Simulation summary

## the gas-phase reaction GaMe2(NiPr2) → GaMe2 + NiPr2
ωB97M(2)//PBE0-D3(BJ) results
remark: not checked against measurements
ΔH_diss(298 K) of the bond: 336.2 kJ/mol

## gas-phase reaction RuO2 → RuO + O
ωB97M(2)//PBE0-D3(BJ) results
remark: not checked against measurements; far from the other functionals; spin-orbit coupling is treated only roughly
ΔH_diss(298 K) of the bond: 569.2 kJ/mol

## the gas-phase reaction Zr(GeH3)(NMe2)3 → Zr(NMe2)3 + GeH3
ωB97M(2)//PBE0-D3(BJ) results
remark: not checked against measurements
ΔH_diss(298 K) of the bond: 286.4 kJ/mol

## gas-phase reaction Te(nPr)2 → Te(nPr) + nPr
CCSD(T)//PBE0-D3(BJ) results
ΔH_diss(298 K) of the bond: 222.4 kJ/mol

## the gas-phase reaction TaCl4(OAc) → TaCl4 + OAc
PBE0-D3(BJ) results
remark: not checked against measurements
ΔH_diss(298 K) of the bond: 393.9 kJ/mol
reaction entropy at 298 K and 1 bar: 198 J/(mol K)

## the gas-phase reaction Ag(iPr-fmd) → Ag + iPr-fmd, iPr-fmd: N,N'-diisopropylformamidinato
ωB97M(2)//PBE0-D3(BJ) results
remark: not checked against measurements
ΔH_diss(298 K) of the bond: 212.4 kJ/mol

## gas-phase reaction AlBr3(thf) → AlBr3 + THF, thf: tetrahydrofuran
r2SCAN-D4//PBE0-D3(BJ) results
remark: this method missed its lab check
ΔH_diss(298 K) of the bond: 146.1 kJ/mol

## the gas-phase reaction B(NMe2)(OiPr)2 → B(OiPr)2 + NMe2
r2SCAN-D4//PBE0-D3(BJ) results
remark: not checked against measurements
ΔH_diss(298 K) of the bond: 435.7 kJ/mol

## the gas-phase reaction LaCp2Ph → LaCp2 + Ph
CCSD(T)//PBE0-D3(BJ) results
remark: not checked against measurements; a large T1 diagnostic
ΔH_diss(298 K) of the bond: 335.6 kJ/mol

## gas-phase reaction InCl3(py) → InCl3 + pyridine, py: pyridine
CCSD(T)//PBE0-D3(BJ) results
ΔH_diss(298 K) of the bond: 138.4 kJ/mol

## gas-phase reaction SbHCl2 → SbCl2 + H
ωB97M-V//PBE0-D3(BJ) in PySCF results
ΔH_diss(298 K) of the bond: 254.8 kJ/mol

## gas-phase reaction Zn(acac)2(PH3) → Zn(acac)2 + PH3, acac: acetylacetonato
r2SCAN-D4//PBE0-D3(BJ) results
remark: not checked against measurements; a ligand is only loosely held
ΔH_diss(298 K) of the bond: 10.8 kJ/mol

## gas-phase reaction SnMe2Cl2 → SnMe2Cl + Cl
PBE0-D3(BJ) results
ΔH_diss(298 K) of the bond: 391.0 kJ/mol
reaction entropy at 298 K and 1 bar: 141 J/(mol K)

## gas-phase reaction BCl3(SMe2) → BCl3 + Me2S
PBE0-D3(BJ) results
remark: this method missed its lab check
ΔH_diss(298 K) of the bond: 73.5 kJ/mol
reaction entropy at 298 K and 1 bar: 162 J/(mol K)

## gas-phase reaction Ir(EtCp)(chd) → Ir(chd) + EtCp, chd: 1,3-cyclohexadiene
r2SCAN-D4//PBE0-D3(BJ) results
remark: not checked against measurements
ΔH_diss(298 K) of the bond: 491.0 kJ/mol

## gas-phase reaction GeF4(C2H4) → GeF4 + C2H4
ωB97M(2)//PBE0-D3(BJ) results
remark: not checked against measurements; a ligand is only loosely held
ΔH_diss(298 K) of the bond: 7.8 kJ/mol

## gas-phase reaction W(CO)5(NMe3) → W(CO)4(NMe3) + CO
ωB97M(2)//PBE0-D3(BJ) results
remark: this method missed its lab check
ΔH_diss(298 K) of the bond: 172.1 kJ/mol

## gas-phase reaction Sn(NH2)4 → Sn(NH2)3 + NH2
ωB97M-V//PBE0-D3(BJ) results
remark: not checked against measurements
ΔH_diss(298 K) of the bond: 307.3 kJ/mol
reaction Gibbs free energy at 298 K and 1 bar: 257 kJ/mol
reaction Gibbs free energy at 500 K and 1 bar: 223 kJ/mol
reaction Gibbs free energy at 700 K and 1 bar: 189 kJ/mol

## gas-phase reaction Zr(GeH3)Cl3 → ZrCl3 + GeH3
ωB97M(2)//PBE0-D3(BJ) results
remark: not checked against measurements
ΔH_diss(298 K) of the bond: 225.8 kJ/mol

## the gas-phase reaction InCpMe2 → InCpMe + Me
ωB97M-V//PBE0-D3(BJ) in PySCF results
remark: not checked against measurements
ΔH_diss(298 K) of the bond: 252.5 kJ/mol

## gas-phase reaction Ti(NMe2)2(OiPr)2 → Ti(NMe2)(OiPr)2 + NMe2
ωB97M(2)//PBE0-D3(BJ) results
remark: not checked against measurements
ΔH_diss(298 K) of the bond: 312.4 kJ/mol

## gas-phase reaction Li(dmamp) → Li + dmamp, dmamp: 1-dimethylamino-2-methyl-2-propoxo
ωB97M-V//PBE0-D3(BJ) results
remark: not checked against measurements
ΔH_diss(298 K) of the bond: 415.3 kJ/mol
reaction Gibbs free energy at 298 K and 1 bar: 374 kJ/mol
reaction Gibbs free energy at 500 K and 1 bar: 346 kJ/mol
reaction Gibbs free energy at 700 K and 1 bar: 318 kJ/mol

## the gas-phase reaction Si(NMe2)3 → Si(NMe2)2 + NMe2
PBE0-D3(BJ) results
remark: not checked against measurements
ΔH_diss(298 K) of the bond: 198.3 kJ/mol
reaction entropy at 298 K and 1 bar: 163 J/(mol K)

## gas-phase reaction Sc(NCO)3 → Sc(NCO)2 + NCO
r2SCAN-D4//PBE0-D3(BJ) results
remark: not checked against measurements
ΔH_diss(298 K) of the bond: 500.9 kJ/mol